First-principles data

Within r²SCAN-D4//PBE0-D3(BJ), gaseous ReBr (remark: a ground state's spin is unsure; the program warned about an electronic state) is found to have an energy of the septet relative to the quintet of -39.7 kJ/mol. gaseous ReF was studied in r²SCAN-D4//PBE0-D3(BJ) (remark: a ground state's spin is unsure), where its energy of the septet relative to the quintet equals -8 kJ/mol.